Relaxed structures from a DFT study of Cr on Si's site in SiC (P63mc)

They can include metastable forms and reference structures, such as a clean host or a free molecule. Learned potentials proposed many of the starting structures, and made any amorphous part.

A periodic cell (C48CrSi47, charge -2, net moment 4 μB), relaxed in HSE06:
96
Lattice="0 0 10.0772 9.2335 5.3309 0 0 10.6619 0" pbc="T T T"
Si 1.547 2.671 0.026
Si 4.619 2.671 0.004
Si 0 5.32 0.005
Si 3.084 5.33 0.005
Si 6.163 5.335 0.004
Si 1.532 7.993 0.002
Si 4.616 8.004 0.007
Si 7.686 7.997 0.011
Si 3.068 10.667 0.006
Si 6.149 10.657 0.002
Si 7.7 13.323 0.007
Si 9.23 15.985 0.014
C 1.687 2.753 1.844
C 7.562 8.053 1.828
C 9.214 15.847 1.831
C 0 5.324 1.891
C 6.152 5.328 1.887
C 3.091 5.356 1.89
C 1.539 7.976 1.889
C 4.589 8 1.892
C 3.071 10.665 1.892
C 6.138 10.672 1.889
C 4.644 13.327 1.89
C 7.683 13.301 1.892
Si 3.081 1.801 2.514
Si 1.56 4.434 2.514
Si 4.617 4.443 2.511
Si 3.073 7.113 2.514
Si 6.159 7.119 2.507
Cr 9.228 7.104 2.484
Si 1.515 9.763 2.505
Si 4.604 9.773 2.513
Si 7.676 9.758 2.503
Si 6.156 12.432 2.514
Si 9.226 12.429 2.513
Si 7.705 15.101 2.509
C 3.083 1.78 4.418
C 1.544 4.445 4.418
C 4.617 4.443 4.411
C 3.076 7.11 4.412
C 6.152 7.109 4.412
C 1.534 9.773 4.411
C 4.613 9.773 4.413
C 7.692 9.769 4.409
C 6.156 12.435 4.412
C 9.231 12.436 4.413
C 7.693 15.1 4.413
C 0.009 1.78 4.569
Si 4.617 2.665 5.034
Si 0 5.322 5.028
Si 3.078 5.332 5.034
Si 6.162 5.335 5.028
Si 9.229 5.354 5.045
Si 1.537 8 5.03
Si 4.619 7.994 5.031
Si 7.714 7.98 5.043
Si 3.071 10.666 5.029
Si 6.159 10.657 5.029
Si 7.694 13.329 5.032
Si 1.527 2.659 5.053
C 0 5.327 6.922
C 3.083 5.337 6.923
C 6.158 5.332 6.922
C 1.54 7.991 6.92
C 4.61 7.998 6.921
C 7.679 8.007 6.943
C 0.002 10.641 6.945
C 3.075 10.663 6.923
C 6.152 10.665 6.919
C 4.624 13.328 6.923
C 7.693 13.32 6.921
C 1.562 2.678 6.951
Si 1.536 0.893 7.568
Si 0.004 3.548 7.566
Si 3.093 3.562 7.566
Si 1.54 6.216 7.557
Si 4.622 6.223 7.558
Si 7.701 6.222 7.562
Si 0 8.874 7.56
Si 3.074 8.886 7.557
Si 6.148 8.889 7.559
Si 7.694 11.545 7.557
Si 4.615 11.552 7.557
Si 6.161 14.217 7.558
C 3.101 3.567 9.438
C 7.692 6.217 9.447
C 0.001 8.862 9.433
C 6.137 8.897 9.431
C 1.541 0.89 9.455
C 0.003 3.555 9.453
C 1.542 6.215 9.452
C 4.622 6.226 9.452
C 3.073 8.886 9.452
C 7.693 11.545 9.451
C 4.614 11.554 9.452
C 6.164 14.216 9.452

A periodic cell (C48CrSi47, charge -4), relaxed in HSE06 with forces of up to 0.11 eV/Å left:
96
Lattice="0 0 10.0772 9.2335 5.3309 0 0 10.6619 0" pbc="T T T"
Si 1.567 2.675 0.012
Si 6.182 5.34 0
Si 4.635 8.005 0
Si 7.702 7.999 0.015
Si 0.012 10.657 0.014
Si 7.719 13.328 -0.001
C 1.641 2.716 1.848
C 7.606 8.026 1.845
C 9.223 15.891 1.845
C 0 5.319 1.883
C 3.093 5.344 1.882
C 6.154 5.324 1.885
C 1.545 7.967 1.883
C 4.594 7.998 1.884
C 3.076 10.656 1.883
C 6.141 10.671 1.884
C 4.644 13.323 1.883
C 7.692 13.298 1.884
Si 3.075 1.788 2.508
Si 1.552 4.421 2.508
Si 4.616 4.436 2.516
Si 3.074 7.103 2.516
Si 6.158 7.117 2.504
Si 7.677 9.744 2.508
Si 1.514 9.761 2.507
Si 4.605 9.767 2.517
Si 6.157 12.428 2.516
Si 9.228 12.42 2.516
Si 7.708 15.094 2.504
Cr 0.019 1.778 2.561
C 1.525 4.428 4.408
C 4.599 4.425 4.409
C 3.062 7.094 4.408
C 6.135 7.094 4.406
C 1.52 9.755 4.406
C 4.599 9.759 4.409
C 7.674 9.755 4.407
C 3.066 12.425 4.408
C 6.143 12.423 4.408
C 9.218 12.422 4.408
C 7.679 15.084 4.406
C 9.216 7.092 4.565
Si 1.505 2.638 5.043
Si 3.061 5.315 5.037
Si 6.149 5.32 5.032
Si 9.22 5.339 5.048
Si 1.525 7.985 5.035
Si 4.606 7.981 5.035
Si 7.699 7.97 5.048
Si 6.145 10.646 5.035
Si 9.221 10.639 5.032
Si 3.058 10.653 5.033
Si 4.603 13.31 5.038
Si 7.683 13.316 5.036
C 1.549 2.664 6.943
C 3.074 5.323 6.922
C 6.15 5.321 6.92
C 1.532 7.979 6.922
C 4.604 7.987 6.924
C 7.668 7.995 6.946
C 9.224 10.646 6.921
C 3.066 10.651 6.922
C 6.142 10.654 6.921
C 4.614 13.318 6.923
C 7.686 13.31 6.925
C 9.226 15.96 6.946
Si 1.535 6.204 7.542
Si 4.618 6.212 7.544
Si 3.071 8.877 7.545
Si 4.608 11.545 7.543
Si 7.69 11.537 7.544
Si 6.157 14.21 7.545
Si 1.529 0.884 7.552
Si 3.084 3.551 7.551
Si 7.696 6.212 7.551
Si 6.145 8.882 7.553
Si 9.23 8.868 7.552
Si 9.232 14.198 7.553
C 0.022 3.558 9.447
C 3.118 3.57 9.435
C 1.562 6.218 9.445
C 4.643 6.23 9.446
C 7.715 6.224 9.443
C 0.024 8.869 9.435
C 3.094 8.891 9.446
C 6.16 8.902 9.435
C 1.561 11.556 9.448
C 4.635 11.56 9.445
C 7.715 11.55 9.445
C 6.186 14.223 9.447
Si 0.017 5.321 10.076
Si 3.102 5.335 10.075
Si 1.554 7.993 10.075
Si 3.085 10.67 10.076
Si 6.168 10.664 10.075
Si 4.639 13.336 10.075

A periodic cell (C48CrSi47, charge -3, net moment 5 μB), relaxed in HSE06:
96
Lattice="0 0 10.0772 9.2335 5.3309 0 0 10.6619 0" pbc="T T T"
Si 1.542 2.666 0.025
Si 4.617 2.675 0.01
Si 0 5.319 0.005
Si 3.087 5.327 0.01
Si 6.168 5.338 0.009
Si 1.535 7.991 0.012
Si 4.62 8.004 0.012
Si 7.69 7.999 0.026
Si 0 10.656 0.027
Si 3.067 10.668 0.005
Si 6.149 10.661 0.012
Si 7.703 13.326 0.012
C 1.699 2.757 1.822
C 7.532 8.091 1.822
C 0.001 10.474 1.824
C 6.155 5.331 1.889
C 3.092 5.353 1.893
C 1.552 7.967 1.896
C 4.588 8.002 1.895
C 3.077 10.66 1.885
C 6.136 10.687 1.896
C 9.231 10.661 1.885
C 4.644 13.328 1.894
C 7.685 13.301 1.895
Si 3.059 1.794 2.503
Si 1.544 4.417 2.503
Si 4.617 4.443 2.509
Si -0.001 7.1 2.509
Si 3.078 7.106 2.514
Si 6.173 7.126 2.506
Cr 9.229 7.107 2.492
Si 1.514 9.775 2.506
Si 4.609 9.777 2.51
Si 7.684 9.75 2.505
Si 6.155 12.44 2.514
Si 7.718 15.111 2.506
C 3.077 1.779 4.411
C 1.541 4.44 4.411
C 4.617 4.442 4.413
C 0.001 7.104 4.413
C 3.08 7.105 4.415
C 6.152 7.111 4.414
C 1.537 9.763 4.414
C 4.614 9.775 4.413
C 7.686 9.777 4.414
C 6.154 12.442 4.415
C 7.695 15.099 4.415
C 9.23 7.105 4.585
Si 0.002 0.024 5.041
Si 1.513 2.65 5.042
Si 4.609 2.662 5.03
Si 0 5.318 5.024
Si 3.072 5.325 5.03
Si 6.165 5.336 5.024
Si 1.541 7.996 5.031
Si 4.62 7.997 5.03
Si 7.717 7.985 5.041
Si 3.067 10.667 5.024
Si 6.157 10.663 5.031
Si 7.697 13.33 5.03
C 1.558 2.675 6.947
C 4.624 2.67 6.921
C 3.086 5.334 6.921
C 6.16 5.333 6.921
C 1.544 7.983 6.923
C 4.61 7.997 6.922
C 7.67 8.011 6.946
C 0 10.633 6.947
C 3.074 10.66 6.92
C 6.147 10.672 6.923
C 9.23 10.659 6.92
C 7.692 13.321 6.922
Si 1.533 0.89 7.564
Si -0.001 3.547 7.564
Si 3.087 3.558 7.564
Si 6.161 3.557 7.56
Si 1.54 6.208 7.557
Si 4.623 6.222 7.56
Si 7.705 6.225 7.565
Si 0.004 8.869 7.564
Si 3.075 8.886 7.559
Si 6.144 8.895 7.564
Si 7.694 11.546 7.559
Si 4.608 11.556 7.558
C 0 3.558 9.447
C 3.101 3.567 9.432
C 7.694 6.219 9.447
C 0.005 8.858 9.432
C 6.135 8.902 9.432
C 1.542 11.548 9.447
C 1.545 6.213 9.451
C 4.624 6.227 9.453
C 3.074 8.884 9.453
C 7.692 11.547 9.452
C 4.614 11.559 9.451
C 6.166 14.217 9.453

A periodic cell (C48CrSi47, charge -4, net moment 4 μB), relaxed in HSE06:
96
Lattice="0 0 10.0772 9.2335 5.3309 0 0 10.6619 0" pbc="T T T"
Si 1.547 2.67 0.024
Si 4.62 2.675 0.005
Si 0.003 5.32 0.006
Si 3.088 5.329 0.005
Si 6.17 5.339 0.006
Si 1.536 7.995 0.005
Si 4.621 8.006 0.007
Si 7.695 8 0.025
Si 0.004 10.66 0.026
Si 3.07 10.67 0.006
Si 6.153 10.66 0.006
Si 7.705 13.326 0.007
C 1.7 2.757 1.822
C 7.535 8.089 1.824
C 0.002 10.478 1.825
C -0.001 5.334 1.888
C 6.153 5.329 1.889
C 3.091 5.353 1.891
C 1.551 7.969 1.892
C 4.59 8 1.892
C 3.08 10.66 1.889
C 6.138 10.685 1.892
C 4.644 13.327 1.891
C 7.684 13.302 1.892
Cr -0.001 1.778 2.497
Si 3.059 1.794 2.509
Si 1.543 4.417 2.509
Si 4.615 4.442 2.512
Si 3.076 7.107 2.516
Si 6.174 7.124 2.51
Si 7.685 9.75 2.509
Si 1.515 9.776 2.51
Si 4.611 9.774 2.513
Si 6.154 12.438 2.516
Si 9.232 12.434 2.513
Si 7.718 15.112 2.51
C 3.078 1.779 4.415
C 1.541 4.442 4.415
C 4.615 4.441 4.412
C 3.076 7.107 4.414
C 6.148 7.11 4.415
C 1.534 9.766 4.415
C 4.611 9.773 4.413
C 7.686 9.772 4.415
C 6.154 12.437 4.414
C 9.231 12.434 4.413
C 7.692 15.097 4.415
C 9.227 7.104 4.586
Si 1.514 2.65 5.045
Si 3.074 5.329 5.035
Si 6.163 5.335 5.032
Si 9.23 5.354 5.049
Si 1.537 7.998 5.034
Si 4.617 7.994 5.036
Si 7.713 7.982 5.048
Si 9.231 10.65 5.032
Si 3.066 10.666 5.032
Si 6.156 10.659 5.034
Si 4.613 13.324 5.035
Si 7.693 13.328 5.036
C 1.555 2.674 6.947
C 3.079 5.333 6.922
C 6.152 5.329 6.923
C 1.536 7.987 6.921
C 4.605 7.998 6.923
C 7.67 8.006 6.949
C 3.072 10.662 6.924
C 6.146 10.664 6.921
C 9.231 10.656 6.924
C 4.62 13.327 6.922
C 7.69 13.317 6.923
C 9.23 15.966 6.949
Si 1.532 0.89 7.56
Si 3.089 3.56 7.556
Si 1.54 6.214 7.551
Si 4.62 6.223 7.552
Si 7.698 6.221 7.56
Si 0 8.871 7.558
Si 3.072 8.886 7.552
Si 6.144 8.891 7.557
Si 9.232 8.877 7.559
Si 7.693 11.544 7.551
Si 4.613 11.553 7.551
Si 6.16 14.216 7.552
C 0.006 3.56 9.445
C 3.105 3.569 9.428
C 1.547 6.216 9.45
C 7.699 6.221 9.446
C 0.006 8.864 9.431
C 3.077 8.889 9.45
C 6.14 8.9 9.43
C 7.697 11.547 9.45
C 1.547 11.552 9.446
C 4.618 11.559 9.45
C 4.627 6.228 9.45
C 6.169 14.219 9.45

A periodic cell (C48CrSi47, charge +2), relaxed in DD-RSH-CAM:
96
Lattice="0 0 10.0772 9.2335 5.3309 0 0 10.6619 0" pbc="T T T"
C 0.001 0.034 1.899
C 1.5 2.643 1.898
C 4.6 2.659 1.887
C 0.001 5.344 1.883
C 3.066 5.32 1.887
C 6.144 5.323 1.885
C 1.537 8.013 1.885
C 4.627 7.992 1.885
C 7.722 7.982 1.9
C 3.09 10.655 1.882
C 6.168 10.653 1.885
C 7.696 13.338 1.886
Si 4.602 4.434 2.527
Si 7.652 4.436 2.541
Si 1.52 4.479 2.542
Si -0.001 7.124 2.525
Si 3.079 7.108 2.527
Si 6.129 7.074 2.541
Cr 9.228 7.106 2.523
Si 1.582 9.769 2.542
Si 4.63 9.764 2.525
Si 7.712 9.813 2.542
Si 3.1 12.403 2.542
Si 6.157 12.438 2.527
C 4.613 4.44 4.417
C 7.686 4.437 4.418
C 1.538 4.451 4.419
C 0 7.111 4.415
C 3.077 7.107 4.415
C 6.146 7.103 4.418
C 9.231 7.107 4.352
C 1.548 9.768 4.418
C 4.62 9.771 4.415
C 7.694 9.783 4.418
C 3.084 12.433 4.419
C 6.155 12.438 4.415
Si 1.583 2.69 5.029
Si -0.001 5.343 5.05
Si 3.085 5.337 5.048
Si 6.146 5.325 5.05
Si 1.541 7.987 5.047
Si 4.607 7.999 5.047
Si 7.648 8.023 5.028
Si 0.001 10.608 5.029
Si 3.088 10.655 5.05
Si 6.148 10.668 5.047
Si 4.626 13.33 5.048
Si 7.693 13.317 5.047
C 0 0.01 6.908
C 1.529 2.659 6.909
C 4.615 2.664 6.932
C 0.001 5.335 6.928
C 3.075 5.329 6.932
C 6.151 5.328 6.929
C 1.54 7.999 6.931
C 4.618 7.995 6.931
C 7.703 7.991 6.908
C 3.082 10.66 6.928
C 6.158 10.661 6.931
C 7.695 13.329 6.931
Si 0 3.562 7.54
Si 7.688 6.215 7.54
Si 1.547 11.545 7.54
Si 3.078 3.553 7.552
Si 1.54 6.223 7.56
Si 4.614 6.218 7.56
Si 0.001 8.885 7.55
Si 3.081 8.884 7.56
Si 6.156 8.885 7.551
Si 4.621 11.549 7.56
Si 7.696 11.553 7.559
Si 6.155 14.213 7.56
C 0.001 3.561 9.441
C 7.688 6.216 9.441
C 1.546 11.547 9.441
C 3.068 3.548 9.461
C 6.15 3.551 9.455
C 1.539 6.226 9.454
C 4.612 6.215 9.454
C 0.001 8.896 9.459
C 3.084 8.884 9.454
C 6.166 8.879 9.46
C 4.623 11.547 9.454
C 7.698 11.556 9.453
Si 0 0.017 10.026
Si 1.522 2.656 10.028
Si 7.709 7.988 10.026
Si 0.001 5.343 10.067
Si 3.071 5.331 10.072
Si 6.144 5.324 10.068
Si 1.544 8.002 10.07
Si 4.618 7.989 10.071
Si 3.089 10.656 10.066
Si 6.163 10.663 10.07
Si 4.614 13.32 10.072
Si 7.69 13.331 10.071

A periodic cell (C48CrSi47, charge +1, net moment 1 μB), relaxed in DD-RSH-CAM:
96
Lattice="0 0 10.0772 9.2335 5.3309 0 0 10.6619 0" pbc="T T T"
Si 4.617 7.995 -0.001
Si 7.691 13.327 0
C 1.535 2.679 1.874
C 4.604 2.663 1.89
C 0.001 5.343 1.886
C 3.075 5.327 1.889
C 6.151 5.326 1.89
C 1.544 7.998 1.888
C 4.621 7.995 1.89
C 7.687 8.018 1.877
C 0.001 10.634 1.899
C 3.081 10.657 1.888
C 6.156 10.662 1.889
C 7.689 13.326 1.89
Si 4.607 4.438 2.525
Si 7.668 4.43 2.535
Si 1.53 4.467 2.532
Si 3.08 7.105 2.526
Si 6.141 7.089 2.534
Cr 9.227 7.101 2.519
Si 1.563 9.761 2.536
Si 4.622 9.77 2.524
Si 7.702 9.803 2.532
Si 3.085 12.418 2.535
Si 6.153 12.436 2.526
Si 9.232 12.448 2.523
C 1.54 4.446 4.417
C 4.616 4.439 4.418
C -0.001 7.108 4.416
C 3.078 7.104 4.417
C 6.149 7.105 4.419
C 9.231 7.105 4.417
C 1.544 9.765 4.422
C 4.617 9.77 4.417
C 7.691 9.778 4.418
C 3.081 12.434 4.419
C 6.153 12.436 4.417
C 7.688 15.096 4.421
Si 1.562 2.675 5.036
Si 0 5.334 5.043
Si 3.082 5.332 5.045
Si 6.151 5.326 5.047
Si 1.541 7.987 5.045
Si 4.611 7.996 5.045
Si 7.668 8.007 5.037
Si -0.001 10.629 5.036
Si 3.082 10.656 5.047
Si 6.151 10.663 5.045
Si 4.622 13.327 5.045
Si 7.693 13.318 5.045
C 0.001 0.001 6.92
C 1.538 2.662 6.922
C 4.616 2.665 6.931
C 0 5.335 6.925
C 3.079 5.331 6.93
C 6.154 5.329 6.93
C 1.538 7.995 6.931
C 4.617 7.996 6.931
C 7.697 7.994 6.923
C 3.08 10.659 6.93
C 6.155 10.662 6.931
C 7.694 13.326 6.932
Si 0.002 3.56 7.545
Si 7.693 6.216 7.55
Si 3.08 3.556 7.556
Si 1.54 6.218 7.56
Si 4.617 6.22 7.562
Si 0 8.882 7.556
Si 3.078 8.883 7.561
Si 6.155 8.886 7.555
Si 1.543 11.547 7.551
Si 7.695 11.549 7.561
Si 4.618 11.55 7.562
Si 6.156 14.214 7.561
C 0.001 3.559 9.441
C 7.693 6.22 9.449
C 1.543 11.55 9.449
C 3.078 3.554 9.454
C 6.154 3.553 9.457
C 1.54 6.221 9.455
C 4.618 6.22 9.457
C 0 8.889 9.46
C 3.081 8.884 9.456
C 6.157 8.885 9.454
C 4.618 11.549 9.457
C 7.695 11.552 9.455
Si 1.532 2.665 10.045
Si 7.7 7.997 10.044
Si 0 0.009 10.051
Si 0 5.337 10.072
Si 3.076 5.332 10.075
Si 6.151 5.327 10.074
Si 1.541 7.997 10.076
Si 3.082 10.658 10.074
Si 6.158 10.663 10.076
Si 4.615 13.325 10.076

A periodic cell (C48CrSi47, net moment 2 μB), relaxed in DD-RSH-CAM:
96
Lattice="0 0 10.0772 9.2335 5.3309 0 0 10.6619 0" pbc="T T T"
Si 6.158 5.332 -0.001
Si 3.077 10.661 -0.001
C 1.586 2.692 1.868
C -0.001 5.332 1.888
C 3.082 5.336 1.887
C 6.153 5.331 1.89
C 1.54 7.989 1.887
C 4.607 7.998 1.887
C 7.642 8.026 1.866
C -0.001 10.601 1.869
C 3.08 10.66 1.888
C 6.151 10.668 1.887
C 4.622 13.329 1.887
C 7.691 13.318 1.887
Si 4.614 4.442 2.518
Si 1.542 4.452 2.52
Si 3.077 7.108 2.52
Si 6.141 7.107 2.521
Cr 9.229 7.106 2.51
Si 1.547 9.762 2.521
Si 4.617 9.772 2.518
Si 7.688 9.785 2.521
Si 3.088 12.436 2.52
Si 6.154 12.438 2.52
Si 9.231 12.438 2.519
Si 7.685 15.093 2.521
C 1.539 4.444 4.415
C 4.614 4.442 4.413
C 3.077 7.107 4.413
C 6.151 7.107 4.416
C 1.54 9.768 4.415
C 4.617 9.773 4.414
C 7.692 9.778 4.415
C 3.081 12.438 4.414
C 6.154 12.439 4.413
C 9.232 12.44 4.413
C 7.691 15.101 4.416
C 9.232 7.106 4.467
Si 1.546 2.668 5.042
Si 4.618 2.666 5.038
Si 0.001 5.333 5.038
Si 3.077 5.332 5.038
Si 6.153 5.329 5.038
Si 1.54 7.993 5.038
Si 4.614 7.996 5.038
Si 7.687 8.001 5.041
Si 0.001 10.652 5.043
Si 3.079 10.66 5.038
Si 6.155 10.664 5.038
Si 7.693 13.326 5.038
C 1.544 2.668 6.931
C 4.619 2.667 6.925
C 3.081 5.333 6.925
C 6.157 5.331 6.926
C 1.539 7.992 6.926
C 4.615 7.997 6.926
C 7.691 8 6.931
C 0.001 10.655 6.932
C 3.078 10.659 6.925
C 6.152 10.663 6.926
C 9.232 10.662 6.926
C 7.693 13.324 6.926
Si 0.002 3.555 7.555
Si 3.083 3.557 7.556
Si 6.157 3.555 7.558
Si 1.541 6.216 7.558
Si 4.62 6.221 7.558
Si 7.696 6.22 7.556
Si 0 8.878 7.556
Si 3.076 8.883 7.558
Si 6.153 8.887 7.555
Si 1.541 11.55 7.555
Si 7.693 11.548 7.558
Si 4.614 11.553 7.557
C 1.541 0.889 9.449
C 0.002 3.554 9.45
C 3.087 3.559 9.447
C 0 8.876 9.447
C 6.149 8.889 9.446
C 6.16 3.555 9.453
C 1.54 6.216 9.453
C 4.621 6.222 9.453
C 7.698 6.22 9.45
C 3.076 8.885 9.452
C 7.694 11.546 9.453
C 4.615 11.553 9.452
Si 1.545 2.668 10.063
Si 4.619 2.666 10.076
Si -0.001 5.33 10.076
Si 3.081 5.333 10.075
Si 1.539 7.993 10.076
Si 4.614 7.998 10.076
Si 7.689 8 10.061
Si 0.002 10.654 10.063
Si 6.151 10.663 10.076
Si 7.694 13.323 10.076

A periodic cell (C48CrSi47, charge -1, net moment 3 μB), relaxed in DD-RSH-CAM with forces of up to 0.14 eV/Å left:
96
Lattice="0 0 10.0772 9.2335 5.3309 0 0 10.6619 0" pbc="T T T"
Si 1.542 2.666 0.004
Si 4.617 2.67 0.001
Si 0 5.325 0
Si 3.083 5.328 0.001
Si 6.16 5.333 0.001
Si 3.073 10.664 0
C 7.603 8.041 1.827
C 9.227 15.888 1.823
C 1.613 2.707 1.85
C 3.085 5.34 1.889
C 6.155 5.33 1.89
C 1.542 7.98 1.886
C 4.597 7.999 1.886
C 3.074 10.662 1.888
C 6.143 10.673 1.887
C 9.232 10.657 1.888
C 4.628 13.329 1.889
C 7.688 13.308 1.886
Si 3.076 1.789 2.514
Si 1.548 4.433 2.515
Si 4.617 4.443 2.516
Si 3.076 7.106 2.515
Si 6.147 7.121 2.506
Cr 9.219 7.097 2.55
Si 1.526 9.763 2.506
Si 4.609 9.775 2.513
Si 7.679 9.766 2.508
Si 6.154 12.437 2.515
Si 9.231 12.431 2.513
Si 7.702 15.091 2.504
C 3.078 1.781 4.417
C 1.542 4.441 4.417
C 4.617 4.443 4.413
C 7.7 4.446 4.411
C 0.001 7.107 4.41
C 3.081 7.107 4.41
C 6.161 7.111 4.412
C 1.536 9.773 4.412
C 4.617 9.775 4.41
C 7.693 9.772 4.413
C 6.156 12.442 4.41
C 0.011 1.786 4.594
Si 4.616 2.665 5.035
Si 0.002 5.328 5.031
Si 3.077 5.331 5.035
Si 6.16 5.334 5.03
Si 1.542 7.997 5.03
Si 4.62 7.997 5.03
Si 3.076 10.665 5.03
Si 6.157 10.665 5.031
Si 7.697 13.33 5.03
Si 0.006 0.011 5.064
Si 1.537 2.665 5.069
Si 7.706 7.998 5.065
C 4.621 2.668 6.924
C 0 5.331 6.922
C 3.083 5.333 6.924
C 6.155 5.33 6.921
C 1.542 7.992 6.918
C 4.615 7.998 6.919
C 3.078 10.661 6.922
C 6.154 10.666 6.919
C 7.695 13.325 6.918
C 1.559 2.677 6.956
C 7.677 8.007 6.952
C 0.001 10.642 6.951
Si 1.541 0.89 7.562
Si 0.003 3.554 7.563
Si 3.089 3.56 7.568
Si 1.542 6.217 7.554
Si 4.619 6.223 7.555
Si 7.695 6.22 7.559
Si 0.003 8.87 7.559
Si 3.077 8.884 7.554
Si 6.145 8.894 7.561
Si 7.695 11.549 7.554
Si 4.617 11.553 7.554
Si 6.16 14.215 7.555
C 3.091 3.561 9.447
C 7.691 6.216 9.445
C 0.001 8.866 9.434
C 3.074 8.884 9.45
C 6.141 8.894 9.436
C 7.693 11.546 9.45
C 1.543 6.214 9.45
C 4.62 6.223 9.451
C 9.232 8.887 9.451
C 1.541 11.547 9.45
C 4.615 11.556 9.45
C 6.161 14.216 9.451
Si 1.534 7.991 10.074
Si 4.615 8.002 10.074
Si 7.683 7.998 10.072
Si 6.149 10.66 10.074
Si 7.699 13.323 10.073
Si 9.23 15.98 10.069

A periodic cell (C48CrSi47, charge -2, net moment 4 μB), relaxed in DD-RSH-CAM with forces of up to 0.10 eV/Å left:
96
Lattice="0 0 10.0772 9.2335 5.3309 0 0 10.6619 0" pbc="T T T"
Si 1.555 2.675 0.023
Si 4.622 2.672 0.004
Si -0.001 5.319 0.005
Si 3.087 5.332 0.004
Si 6.165 5.336 0.005
Si 1.532 7.99 0.001
Si 4.613 8.005 0.005
Si 7.678 8.002 0.012
Si 3.067 10.667 0.006
Si 6.146 10.659 0.001
Si 7.7 13.32 0.006
Si 9.23 15.975 0.013
C 1.702 2.761 1.838
C 7.55 8.059 1.825
C 9.213 15.834 1.827
C 6.156 5.331 1.889
C 3.096 5.358 1.89
C 1.538 7.97 1.888
C 4.583 8.003 1.891
C 3.066 10.667 1.892
C 6.133 10.674 1.888
C 9.232 10.65 1.891
C 4.648 13.33 1.889
C 7.682 13.295 1.891
Si 3.087 1.803 2.512
Si 1.565 4.438 2.512
Si 4.621 4.446 2.511
Si 3.072 7.112 2.514
Si 6.152 7.124 2.504
Cr 9.231 7.106 2.488
Si 1.512 9.757 2.503
Si 4.601 9.775 2.512
Si 7.668 9.759 2.502
Si 6.155 12.431 2.514
Si 9.226 12.425 2.512
Si 7.706 15.092 2.506
C 3.082 1.781 4.417
C 1.545 4.444 4.418
C 4.618 4.443 4.412
C 3.076 7.11 4.412
C 6.154 7.11 4.411
C 1.533 9.772 4.41
C 4.612 9.773 4.413
C 7.691 9.768 4.409
C 6.156 12.436 4.412
C 9.231 12.435 4.412
C 7.695 15.101 4.412
C 0.009 1.781 4.588
Si 4.617 2.665 5.033
Si 0 5.321 5.028
Si 3.078 5.332 5.033
Si 6.163 5.335 5.029
Si 1.537 8 5.029
Si 4.62 7.994 5.029
Si 7.713 7.982 5.049
Si 3.07 10.666 5.029
Si 6.158 10.658 5.028
Si 7.694 13.33 5.03
Si 1.529 2.66 5.059
Si 9.23 5.353 5.051
C 0 5.325 6.923
C 3.084 5.338 6.921
C 6.159 5.333 6.923
C 1.54 7.989 6.918
C 4.609 7.998 6.919
C 7.677 8.008 6.948
C 0.002 10.639 6.949
C 3.074 10.664 6.923
C 6.15 10.666 6.918
C 4.626 13.328 6.921
C 7.692 13.319 6.919
C 1.564 2.679 6.956
Si 1.535 0.894 7.571
Si 0.003 3.547 7.57
Si 3.095 3.564 7.565
Si 1.54 6.215 7.556
Si 4.622 6.224 7.558
Si 7.702 6.222 7.566
Si 0 8.87 7.559
Si 3.073 8.887 7.556
Si 6.145 8.891 7.558
Si 7.694 11.544 7.556
Si 4.614 11.553 7.556
Si 6.162 14.218 7.558
C 3.107 3.57 9.435
C 0.001 8.857 9.43
C 6.132 8.9 9.429
C 1.538 0.891 9.459
C 0.002 3.551 9.458
C 1.542 6.212 9.451
C 4.624 6.228 9.452
C 7.696 6.219 9.451
C 3.07 8.887 9.451
C 7.692 11.542 9.45
C 4.612 11.556 9.451
C 6.167 14.217 9.452

A periodic cell (C48CrSi47, charge -4), relaxed in DD-RSH-CAM:
96
Lattice="0 0 10.0772 9.2335 5.3309 0 0 10.6619 0" pbc="T T T"
Si 1.566 2.673 0.007
Si 6.179 5.337 0.002
Si 4.624 8.005 -0.001
Si 7.687 8.004 0.011
Si 0.009 10.641 0.011
Si 7.712 13.32 -0.001
C 1.655 2.724 1.831
C 7.581 8.055 1.837
C 0.001 10.525 1.836
C 3.099 5.343 1.888
C 6.164 5.328 1.89
C 1.547 7.962 1.887
C 4.59 7.997 1.889
C 9.232 10.646 1.885
C 3.07 10.657 1.884
C 6.136 10.675 1.887
C 4.644 13.327 1.887
C 7.688 13.291 1.889
Cr 0 1.77 2.543
Si 3.072 1.793 2.504
Si 1.558 4.418 2.504
Si 4.624 4.438 2.518
Si 3.075 7.101 2.517
Si 6.157 7.127 2.508
Si 7.669 9.749 2.506
Si 1.512 9.753 2.506
Si 4.602 9.771 2.515
Si 6.153 12.43 2.517
Si 9.231 12.417 2.516
Si 7.718 15.085 2.507
C 1.535 4.428 4.407
C 4.612 4.433 4.41
C 3.07 7.096 4.407
C 6.147 7.103 4.41
C 1.526 9.756 4.408
C 4.601 9.764 4.408
C 7.679 9.762 4.408
C 3.068 12.432 4.407
C 6.147 12.427 4.407
C 9.224 12.419 4.409
C 7.691 15.09 4.41
C 9.222 7.096 4.583
Si 3.07 5.318 5.038
Si 6.159 5.326 5.034
Si 1.531 7.985 5.035
Si 4.614 7.985 5.037
Si 6.148 10.649 5.035
Si 9.227 10.637 5.033
Si 3.06 10.656 5.032
Si 4.607 13.315 5.037
Si 7.689 13.319 5.036
Si 1.509 2.641 5.054
Si 9.229 5.343 5.057
Si 7.709 7.976 5.057
C 1.554 2.667 6.95
C 3.076 5.324 6.92
C 6.151 5.321 6.921
C 1.531 7.974 6.918
C 4.603 7.989 6.921
C 3.066 10.649 6.921
C 9.223 10.649 6.922
C 6.139 10.656 6.919
C 4.616 13.319 6.919
C 7.687 13.309 6.92
C 7.665 8.001 6.951
C 9.226 15.955 6.951
Si 1.539 6.203 7.543
Si 4.621 6.215 7.543
Si 3.07 8.876 7.542
Si 6.141 8.886 7.549
Si 1.532 11.545 7.55
Si 4.609 11.547 7.542
Si 7.689 11.537 7.542
Si 6.16 14.211 7.543
Si 9.232 14.193 7.549
Si -0.001 3.54 7.551
Si 3.091 3.554 7.551
Si 7.699 6.216 7.552
C 0.013 3.554 9.447
C 3.115 3.568 9.432
C 1.558 6.212 9.447
C 4.64 6.228 9.447
C 7.711 6.222 9.447
C 0.016 8.859 9.43
C 3.084 8.886 9.446
C 6.147 8.901 9.431
C 7.705 11.544 9.447
C 1.551 11.551 9.446
C 4.625 11.558 9.446
C 6.181 14.219 9.447
Si 0.011 5.318 10.075
Si 3.1 5.332 10.075
Si 1.546 7.986 10.075
Si 3.077 10.667 10.074
Si 6.156 10.663 10.075
Si 4.635 13.335 10.075
